* Cs₃K₂P₄ (space group C2/m): HSE06 maximum absolute local magnetic moment on P (atomic-sphere integration) 0.11 Bohr magnetons